Computed values

When the third transition state in the aqueous cleavage of the Ge-O bond of Ge(OH)3-OSiH3 (a cluster model of SiGe's oxide) by OH⁻ (4 further explicit waters, etchant at 1 mol/L, associative path; at this point: Ge-O breaks) is calculated with ωB97M-V/SMD//B3LYP-D4, the Wiberg bond order (WBO) of the germanium–oxygen bond to the leaving group is 0.14, the intrinsic atomic orbital partial charge on the central germanium atom is 1.74 e and the IAO charge on the leaving O is -1.05 e.

When the fourth intermediate in the aqueous cleavage of the Ge-O bond of GeF3-OSi(OH)3 (a cluster model of a silicate of Ge) by OH⁻ (3 further explicit waters, etchant at 1 mol/L, associative path; at this point: adduct) is calculated with ωB97M-V/SMD//B3LYP-D4, the Wiberg bond order (WBO) of the germanium–oxygen bond to the leaving group is 0.56, the intrinsic atomic orbital partial charge on the central germanium atom is 1.77 e and the IAO charge on the leaving O is -1.02 e.

When the first transition state in the aqueous cleavage of the Ge-O bond of Ge(OH)3-OSiH3 (a cluster model of SiGe's oxide) by H3PO4 (2 further explicit waters, etchant at 1 mol/L, associative path; at this point: Ge-O forms) is calculated with ωB97M-V/SMD//B3LYP-D4, the Wiberg bond order (WBO) of the germanium–oxygen bond to the leaving group is 0.71, the intrinsic atomic orbital partial charge on the central germanium atom is 1.77 e, the IAO charge on the leaving O is -0.99 e and the Wiberg bond order (WBO) of the forming germanium–oxygen bond is 0.14.

We ran ωB97M-V/SMD//B3LYP-D4 on the Ge(OH)3-OGe(OH)3 cluster model of GeO2 at the second transition state of Ge–O cleavage by F⁻(aq) (no further explicit waters, etchant at 1 mol/L, associative path; at this point: Ge-O breaks) (remark: the vibrations don't confirm a saddle) and found that its Wiberg bond order (WBO) of the germanium–oxygen bond to the leaving group is 0.05, its intrinsic atomic orbital partial charge on the central germanium atom is 1.83 e and its IAO charge on the leaving O is -1.05 e.